F-doped 2H-MoSe2 (P63/mmc) with 1% of Se sites substituted (3.2×10²⁰ cm⁻³), no SOC, bulk layered, periodic neutral dopants at the undoped r2SCAN+rVV10 lattice constants, m site; TASK on r2SCAN+rVV10 geometries (remark: not checked against measurements; another form is close in energy, and other methods may prefer it); F character of the CBM: 0.8 %; CBM spin splitting (minority − majority): 0.005 eV